Calculated properties

Within r2SCAN meta-GGA, tetragonal AgCuCdSiSe₄ [I4̄, no. 82] is found to have a ν of the strongest IR band of 375 1/cm, an integrated intensity of the strongest infrared absorption band of 767 km/mol, a sum of IR intensities of 1570 km/mol and a maximum polar-mode LO frequency ω_LO of 414 1/cm. rhombohedral NaSr₃Be₃(BO₃)₃F₄ [R3m, no. 160] was studied in r2SCAN meta-GGA, where its ν of the strongest IR band equals 1273 1/cm, its integrated intensity of the strongest infrared absorption band equals 5506 km/mol, its sum of IR intensities equals 13991 km/mol and its maximum polar-mode LO frequency ω_LO equals 1384 1/cm. Within r2SCAN meta-GGA, trigonal Ca₃P₆O₆N₈ [P3̄, no. 147] is found to have a ν of the strongest IR band of 906 1/cm, an integrated intensity of the strongest infrared absorption band of 6871 km/mol, a sum of IR intensities of 23762 km/mol and a maximum polar-mode LO frequency ω_LO of 1281 1/cm. trigonal LaPdSbO₆ [P312, no. 149] was studied in r2SCAN meta-GGA, where its ν of the strongest IR band equals 493 1/cm, its integrated intensity of the strongest infrared absorption band equals 2288 km/mol, its sum of IR intensities equals 6528 km/mol and its maximum polar-mode LO frequency ω_LO equals 682 1/cm. hexagonal KSnAs [P6₃mc, no. 186] was studied in r²SCAN+rVV10 and r²SCAN, where its ν of the strongest IR band equals 187 1/cm, its integrated intensity of the strongest infrared absorption band equals 222 km/mol, its sum of IR intensities equals 333 km/mol and its maximum polar-mode LO frequency ω_LO equals 219 1/cm. Within r2SCAN meta-GGA, orthorhombic KVO₂(SO₄) [P2₁2₁2₁, no. 19] is found to have a ν of the strongest IR band of 578 1/cm, an integrated intensity of the strongest infrared absorption band of 1527 km/mol, a sum of IR intensities of 7848 km/mol and a maximum polar-mode LO frequency ω_LO of 1296 1/cm. monoclinic In₂AlCrS₆ [C2/c, no. 15] was studied in r²SCAN and PBEsol+U, where its ν of the strongest IR band equals 325 1/cm, its integrated intensity of the strongest infrared absorption band equals 1279 km/mol, its sum of IR intensities equals 4515 km/mol and its maximum polar-mode LO frequency ω_LO equals 410 1/cm. Ba2SiS4 [Pnma] was studied in r²SCAN+rVV10 and r²SCAN, where its ν of the strongest IR band equals 542 1/cm, its integrated intensity of the strongest infrared absorption band equals 630 km/mol, its sum of IR intensities equals 2821 km/mol and its maximum polar-mode LO frequency ω_LO equals 577 1/cm. orthorhombic cobalt(III) phosphate (CoPO₄) [Pnma, no. 62] was studied in r²SCAN+U and HSE06, where its ν of the strongest IR band equals 977 1/cm, its integrated intensity of the strongest infrared absorption band equals 1967 km/mol, its sum of IR intensities equals 8016 km/mol and its maximum polar-mode LO frequency ω_LO equals 1225 1/cm. Within r2SCAN meta-GGA, tetragonal HZO (HfZrO₄) [I4₁md, no. 109] is found to have a ν of the strongest IR band of 448 1/cm, an integrated intensity of the strongest infrared absorption band of 2113 km/mol, a sum of IR intensities of 6939 km/mol and a maximum polar-mode LO frequency ω_LO of 735 1/cm. Within r2SCAN meta-GGA, monoclinic KH₂PO₃S [Cm, no. 8] is found to have a ν of the strongest IR band of 2582 1/cm, an integrated intensity of the strongest infrared absorption band of 4732 km/mol, a sum of IR intensities of 11723 km/mol and a maximum polar-mode LO frequency ω_LO of 2826 1/cm. monoclinic Al₃AsSe₃ [Cm, no. 8] was studied in r²SCAN+rVV10 and r²SCAN, where its ν of the strongest IR band equals 316 1/cm, its integrated intensity of the strongest infrared absorption band equals 433 km/mol, its sum of IR intensities equals 2388 km/mol and its maximum polar-mode LO frequency ω_LO equals 449 1/cm. tetragonal Ba₃InSe₄Br [I4/mcm, no. 140] was studied in r²SCAN+rVV10 and r²SCAN, where its ν of the strongest IR band equals 87 1/cm, its integrated intensity of the strongest infrared absorption band equals 388 km/mol, its sum of IR intensities equals 1601 km/mol and its maximum polar-mode LO frequency ω_LO equals 257 1/cm. monoclinic BiIn₃S₄ [Cc, no. 9] was studied in r²SCAN+rVV10 and r²SCAN, where its ν of the strongest IR band equals 196 1/cm, its integrated intensity of the strongest infrared absorption band equals 598 km/mol, its sum of IR intensities equals 3574 km/mol and its maximum polar-mode LO frequency ω_LO equals 315 1/cm. Within r²SCAN+rVV10 and r²SCAN, monoclinic Ca₂ZnBiAs [P2₁/m, no. 11] is found to have a ν of the strongest IR band of 188 1/cm, an integrated intensity of the strongest infrared absorption band of 393 km/mol, a sum of IR intensities of 1549 km/mol and a maximum polar-mode LO frequency ω_LO of 287 1/cm. triclinic Tm₂Cu(SO₄)₂(TeO₃)₂ [P1̄, no. 2] was studied in r²SCAN and HSE06, where its ν of the strongest IR band equals 1186 1/cm, its integrated intensity of the strongest infrared absorption band equals 2358 km/mol, its sum of IR intensities equals 14428 km/mol and its maximum polar-mode LO frequency ω_LO equals 1252 1/cm. Within r²SCAN and HSE06, orthorhombic YCu₃O₂(SeO₃)₂Cl [Pmmn, no. 59] is found to have a ν of the strongest IR band of 684 1/cm, an integrated intensity of the strongest infrared absorption band of 1191 km/mol, a sum of IR intensities of 6670 km/mol and a maximum polar-mode LO frequency ω_LO of 825 1/cm. orthorhombic potassium dihydrogen phosphate (KH₂PO₄) [Fdd2, no. 43] was studied in r2SCAN meta-GGA, where its ν of the strongest IR band equals 2457 1/cm, its integrated intensity of the strongest infrared absorption band equals 3818 km/mol, its sum of IR intensities equals 11341 km/mol and its maximum polar-mode LO frequency ω_LO equals 2638 1/cm. monoclinic C₁₂H₆MnN₂O₄ [C2/c, no. 15] was studied in r²SCAN+rVV10 and HSE06, where its ν of the strongest IR band equals 1576 1/cm, its integrated intensity of the strongest infrared absorption band equals 1543 km/mol, its sum of IR intensities equals 6049 km/mol and its maximum polar-mode LO frequency ω_LO equals 3209 1/cm. Ba4Co3NbO12 [P1] was studied in r²SCAN+U and PBEsol+U, where its ν of the strongest IR band equals 490 1/cm, its integrated intensity of the strongest infrared absorption band equals 2658 km/mol, its sum of IR intensities equals 22486 km/mol and its maximum polar-mode LO frequency ω_LO equals 790 1/cm. Within r²SCAN+U and HSE06, monoclinic LuFe₂O₄ [Pm, no. 6] is found to have a ν of the strongest IR band of 242 1/cm, an integrated intensity of the strongest infrared absorption band of 1014 km/mol, a sum of IR intensities of 6631 km/mol and a maximum polar-mode LO frequency ω_LO of 725 1/cm. Within r²SCAN+U and HSE06, monoclinic In₂V₂O₇ [Cm, no. 8] is found to have a ν of the strongest IR band of 355 1/cm, an integrated intensity of the strongest infrared absorption band of 3808 km/mol, a sum of IR intensities of 19301 km/mol and a maximum polar-mode LO frequency ω_LO of 843 1/cm. Within r²SCAN+rVV10 and r²SCAN, KYS2 [R-3m] is found to have a ν of the strongest IR band of 200 1/cm, an integrated intensity of the strongest infrared absorption band of 1236 km/mol, a sum of IR intensities of 1539 km/mol and a maximum polar-mode LO frequency ω_LO of 323 1/cm. triclinic MgMo₂O₂(PO₄)₂ [P1, no. 1] was studied in r²SCAN+U and HSE06, where its ν of the strongest IR band equals 555 1/cm, its integrated intensity of the strongest infrared absorption band equals 2920 km/mol, its sum of IR intensities equals 17749 km/mol and its maximum polar-mode LO frequency ω_LO equals 1209 1/cm.